Computed values

RPBE//r2SCAN+rVV10 gives the reaction ZrH* + F* + SiH4(g) → ZrH2* + SiH3F(g) at a top Zr atom (originally bonded to already come out onto the surface, 6.4 Å from its site, and has 6 F) on fluorinated monoclinic ZrO2(-111), with 18.0 F per nm² (in a rebuilt form of the surface, 1.33 nm² cell) (remark: not checked against measurements; includes a rearrangement of the surface; the surface has many rebuilt forms, and lower ones may exist; the surface is metastable, as it has a lower form) a reaction energy of the ligand's uptake of 0.41 eV.
HSE06-D3(BJ)//r2SCAN+rVV10 gives the reaction Hf* + pyridine(g) → Hf(py)* (py = pyridine) at a top Hf atom (originally bonded to 4 O and 3 Cl) on chlorine-terminated m-HfO₂(-111) with a Cl surface density of 9.2 nm⁻² (surface unit cell of 1.31 nm²) (remark: not checked against measurements; includes the strain of a crowded layer; may include a rearrangement of the surface) a reaction energy of the ligand's uptake of -1.55 eV.
RPBE//r2SCAN+rVV10 predicts that the reaction Zr* + F* + Sn(acac)2(g) → Zr(acac)* + SnF(acac)(g) at a top Zr atom (originally bonded to already come out onto the surface, 6.4 Å from its site, and has 6 F) on m-ZrO₂(-111) fluorinated to 18.0 F per nm² (reconstructed surface, 1.33 nm² cell) (remark: not checked against measurements; includes a rearrangement of the surface; the surface has many rebuilt forms, and lower ones may exist; the surface is metastable, as it has a lower form) has a reaction energy of the ligand's uptake of -0.05 eV.
rev-vdW-DF2//r2SCAN+rVV10 gives the reaction GaCl3* + pyridine(g) → GaCl3(py)* (py = pyridine) at a top Ga atom (originally bonded to 3 O) on bare (010) surface of β-Ga₂O₃ (surface unit cell of 1.37 nm²) (remark: not checked against measurements; a state may be metastable; the surface is metastable, as it has a lower form) a reaction energy of the ligand's uptake of -0.82 eV.
rev-vdW-DF2//r2SCAN+rVV10 predicts that the reaction Al(HCOO)* + HCOOH(g) → Al(HCOO)2* + H* (on O) at a top Al atom (originally bonded to 3 O) on bare α-Al2O3(0001) (1.37 nm² cell) (remark: not checked against measurements) has a reaction energy of the ligand's uptake of -3.23 eV.
HSE06-D3(BJ)//r2SCAN+rVV10 predicts that the reaction Mg(acac)* + F* + Sn(acac)2(g) → Mg(acac)2* + SnF(acac)(g) at a top Mg atom (originally bonded to 5 F) on MgF2(110) (1.58 nm² cell) (remark: not checked against measurements; a state may be metastable) has a reaction energy of the ligand's uptake of -0.01 eV.
r2SCAN+rVV10 predicts that the reaction Al* + F* + H2(g) → AlH* + HF(g) at a top Al atom (originally bonded to 5 F) on amorphous form of AlF₃ (surface unit cell of 1.39 nm²) (remark: not checked against measurements; one site of one small amorphous model) has a reaction energy of the ligand's uptake of 1.81 eV.
rev-vdW-DF2//r2SCAN+rVV10 predicts that the reaction Zn* + HCOOH(g) → Zn(HCOO)* + H* (on O) at a top Zn atom (originally bonded to 3 O) on bare (10-10) face of hexagonal wurtzite ZnO (surface unit cell of 1.34 nm²) (remark: not checked against measurements) has a reaction energy of the ligand's uptake of -2.09 eV.
rev-vdW-DF2//r2SCAN+rVV10 gives the reaction La* + THF(g) → La(THF)* at a top La atom (originally bonded to 8 Cl) on (10-10)-oriented LaCl₃ surface (surface unit cell of 1.96 nm²) (remark: not checked against measurements) a reaction energy of the ligand's uptake of -1.14 eV.
ωB97M-V//r2SCAN+rVV10 predicts that the reaction Hf* + F* + HNMe2(g) → Hf(NMe2)* + HF(g) at a top Hf atom (originally bonded to 6 F) on (100)-oriented HfF₄ surface (surface unit cell of 1.52 nm²) (remark: not checked against measurements) has a reaction energy of the ligand's uptake of 0.69 eV.
r2SCAN+rVV10 gives the reaction GaCl* + F* + HCl(g) → GaCl2* + HF(g) at a top Ga atom (originally bonded to 6 F) on hexacoordinate site on the (01-12) face of GaF₃ (surface unit cell of 2.01 nm²) (remark: not checked against measurements; a state may be metastable) a reaction energy of the ligand's uptake of 0.17 eV.
ωB97M-V//r2SCAN+rVV10 predicts that the reaction Hf(CH3)* + F* + CH4(g) → Hf(CH3)2* + HF(g) at a top Hf atom (originally bonded to 6 F) on (100)-oriented HfF₄ surface (surface unit cell of 1.52 nm²) (remark: not checked against measurements) has a reaction energy of the ligand's uptake of 2.52 eV.